When unstrained SrBi2O6 (P-31m) is measured, the optical gap is 1.93 eV (diffuse reflectance).
Q: What does HSE give for SrBi$_{2}$O$_{6}$ (space group P$\bar{3}$1m) (+3% biaxial strain in the (10-10) plane)?
A: The computed E$_{gap}$ is 2.80 eV.

Q: What does r²SCAN give for ZnIn$_{2}$ (space group Cmmm) (on the lattice of MgIn2)?
A: The computed E$_{gap}$ is 0.00 eV.

Task: estimate the evGW0@r²SCAN result for RbTlPdF3Br (space group Pm) (+1% biaxial strain in the (001) plane).
Answer: computed E$_{gap}$ 4.68 eV

Q: What does HSE12s give for GeSi$_{5}$ (space group I$\bar{4}$m2) (-3% uniaxial strain along [110], other dimensions held)?
A: The computed E$_{gap}$ is 0.69 eV.

Experiment gives TeO2 (amorphous) an optical gap of 3.79 eV (bulk glass).
Task: estimate the Hartree-Fock result for TeO$_{2}$ (space group Fdd2).
Answer: computed E$_{gap}$ 11.68 eV

Q: What does evGW@r²SCAN give for CdMg$_{4}$SSe$_{4}$ (space group I$\bar{4}$m2)?
A: The computed E$_{gap}$ is 3.92 eV.

Task: estimate the GW (G₀W₀@r²SCAN) result for SrCaAl$_{2}$Si$_{2}$O$_{8}$F$_{2}$ (space group C2) (-2.25% biaxial strain in the (010) plane, other dimensions held).
Answer: computed E$_{gap}$ 8.54 eV

Experimentally, SrPtGe3 (BaNiSn3 type, I4mm) at ambient pressure has a band gap of 0 eV (a metal, no gap).
Task: estimate the r²SCAN+SOC result for SrPtGe$_{3}$ (space group I4mm) (at 5 GPa).
Answer: computed E$_{gap}$ 0.00 eV

Q: What does B3LYP give for Mg$_{2}$Zn$_{2}$STe$_{3}$ (space group Cm)?
A: The computed E$_{gap}$ is 2.38 eV.

Q: What does HSE give for ZrTe (space group P4/nmm)?
A: The computed E$_{gap}$ is 0.00 eV.

Q: What does HSE give for PtAg (space group P6$_{3}$/mmc)?
A: The computed E$_{gap}$ is 0.00 eV.

Q: What does r²SCAN+SOC give for Ba$_{2}$SrMg$_{2}$As$_{4}$ (space group C2/m) (remark: doubtful: the gap is so narrow that the bands may be crossed or inverted)?
A: The computed E$_{gap}$ is 0.14 eV.

Task: estimate the mBEEF result for Rb$_{2}$PdHg$_{2}$Cl$_{8}$ (space group C2/m).
Answer: computed E$_{gap}$ 2.21 eV

Task: estimate the DD-RSH-CAM result for N$_{2}$SeS$_{2}$O$_{2}$ (space group C2/c) (at 2 GPa).
Answer: computed E$_{gap}$ 2.88 eV

Task: estimate the LMBJ result for Rb$_{2}$MnCl$_{4}$ (space group I4/mmm).
Answer: computed E$_{gap}$ 4.08 eV

Q: What does rVV10 give for CuAgAl$_{2}$C$_{2}$O$_{2}$Cl$_{8}$ (space group P1) (-0.75% uniaxial strain along [010])?
A: The computed E$_{gap}$ is 3.41 eV.

Q: What does HSE give for LaMgAg (space group I4/mmm)?
A: The computed E$_{gap}$ is 0.00 eV.

Task: estimate the LDA result for CdHgZn$_{2}$Se$_{4}$ (space group P3m1).
Answer: computed E$_{gap}$ 0.00 eV

Task: estimate the r²SCAN result for cubic perovskite SrSiO$_{3}$ (+3% uniaxial strain along [110], other dimensions held).
Answer: computed E$_{gap}$ 3.17 eV

Task: estimate the GW (G₀W₀@r²SCAN) result for ordered MgTe$_{0.25}$Se$_{0.75}$ (space group P6$_{3}$mc).
Answer: computed E$_{gap}$ 4.04 eV

Task: estimate the GGA-PBEsol result for Zn$_{4}$RhNi (space group I4/mmm).
Answer: computed E$_{gap}$ 0.00 eV

Q: What does HSE12s give for Mo$_{7}$Au (space group P4/mmm)?
A: The computed E$_{gap}$ is 0.00 eV.

Q: What does revPBE0 give for CaAgSeCl (space group R$\bar{3}$m) (-1.5% biaxial strain in the (0001) plane)?
A: The computed E$_{gap}$ is 3.36 eV.

Q: What does HSE give for KAlS2 (space group I-42d)?
A: The computed E$_{gap}$ is 4.82 eV.

Task: estimate the GGA-PBEsol result for Ruddlesden-Popper Ba$_{2}$SnO$_{4}$ (+3% shear strain between [001] and [100]).
Answer: computed E$_{gap}$ 2.79 eV

Task: estimate the r²SCAN+rVV10 result for NaGeP (space group R3m).
Answer: computed E$_{gap}$ 0.86 eV

Q: What does HSE give for LiMgGaO$_{3}$ (space group Imm2)?
A: The computed E$_{gap}$ is 5.28 eV.

Q: What does HSE03 give for MgMnCo$_{2}$ (space group P4/mmm) (-1.5% biaxial strain in the (001) plane) (remark: doubtful: it relaxed to a cell whose proportions differ from the given one's by over 8%)?
A: The computed E$_{gap}$ is 0.00 eV.

Task: estimate the revM11 result for Ag$_{2}$HgBr$_{2}$I$_{2}$ (space group P1) (-0.75% biaxial strain in the (010) plane).
Answer: computed E$_{gap}$ 6.69 eV

Task: estimate the HSE result for CuAgCdSiS2Te2 (space group C2).
Answer: computed E$_{gap}$ 1.06 eV

Q: What does HSE give for Be3CdZn3Se7 (space group R3m)?
A: The computed E$_{gap}$ is 2.32 eV.

Q: What does r²SCAN+rVV10 give for TiRuIrAl (space group F$\bar{4}$3m)?
A: The computed E$_{gap}$ is 0.36 eV.